First-principles data

Calculations on xenon (Xe) (space group Fmmm) with LDA yield a median energy of the optical transitions of 9.557 eV and an energy relative to the bcc structure of 15.32 meV/atom.
With r²SCAN+D3(BJ), we obtain for SeO2 (space group P42/mbc) (+6.75% shear strain between [110] and [001]) a median energy of the optical transitions of 7.221 eV, an energy relative to the unstrained cell of 1.901 meV/atom and a shear stress of 0.690 GPa.
With PBEsol, we obtain for K2SBr3F3 (space group Fmm2) a median energy of the optical transitions of 4.327 eV.
Calculations on Pb3ZnSe4 (space group P-43m) with r2SCAN yield a median energy of the optical transitions of 4.138 eV.
Calculations on SrCuSeF (space group P4/nmm) (+0.75% biaxial strain in the (001) plane) with HLE17 yield a median energy of the optical transitions of 6.354 eV.
With TASK, we obtain for Sb2SeO6 (space group Ccce) a median energy of the optical transitions of 7.093 eV.
Calculations on BaBi2PdO5 (space group P4/mbm) with Hartree-Fock yield a median energy of the optical transitions of 14.89 eV.
Calculations on Pb2AlTaO6 (space group Fm-3m) with HSE06+BSE yield a median energy of the optical transitions of 6.393 eV.
With LAK, we obtain for YAlO2S (space group P4mm) (-1.2% biaxial strain in the (001) plane) a median energy of the optical transitions of 8.840 eV.
Calculations on CaNbVO6 (space group Cm) (+4.5% shear strain between [010] and [100]) with r2SCAN yield a median energy of the optical transitions of 6.649 eV, an energy relative to the unstrained cell of 4.295 meV/atom and a shear stress of 2.368 GPa.
With PBEsol, we obtain for Rb2NaCoH6 (space group P-3m1) (+2.4% shear strain between [0001] and [1-100]) a median energy of the optical transitions of 5.805 eV, an energy relative to the unstrained cell of 0.141 meV/atom and a shear stress of 0.107 GPa.
Calculations on silicon(IV) oxide (SiO2) (space group P6_322) with PBEsol yield a median energy of the optical transitions of 12.86 eV.
With Hartree-Fock, we obtain for CdZnSSe (space group P6_3mc) (on the lattice of MgZnSSe) a median energy of the optical transitions of 13.78 eV.
Calculations on Mg2TeO5 (space group Cmcm) with PBEsol yield a median energy of the optical transitions of 9.278 eV.
With r2SCAN, we obtain for CsMgZn3As3 (space group Pmm2) (on the lattice of CsCdZn3As3) a median energy of the optical transitions of 3.932 eV.
With PBEsol, we obtain for CuPN2 (space group I-42d) (+2.4% biaxial strain in the (001) plane, other dimensions held) a median energy of the optical transitions of 6.985 eV, an energy relative to the unstrained cell of 13.78 meV/atom and a mean in-plane stress, positive in tension of 10.17 GPa.
Calculations on BaPb2Te3 (space group P-3m1) with G0W0+BSE yield a median energy of the optical transitions of 3.185 eV.
With TASK, we obtain for RbAlS2 (space group Ama2) a median energy of the optical transitions of 9.425 eV.
Calculations on Ge5STe4 (space group R-3m) with r2SCAN yield a median energy of the optical transitions of 1.335 eV.
Calculations on CdI2-type silicon(IV) sulfide (space group P-3m1) with r²SCAN+D3(BJ) yield a median energy of the optical transitions of 6.906 eV.
With r2SCAN, we obtain for LaScAl2O6 (space group P-3m1) a median energy of the optical transitions of 9.651 eV.
Calculations on Ca2TiGeO6 (space group I4/m) with MS2 yield a median energy of the optical transitions of 7.922 eV.
Calculations on La3Cu3Sb4 (space group I-43d) (+1.5% biaxial strain in the (110) plane, other dimensions held) with PBEsol yield a median energy of the optical transitions of 2.037 eV, an energy relative to the unstrained cell of 6.015 meV/atom and a mean in-plane stress, positive in tension of 2.718 GPa.
Calculations on MgLi2SiS4 (space group Aem2) with r2SCAN yield a median energy of the optical transitions of 6.805 eV and an energy relative to the I-42m order of 160.3 meV/atom.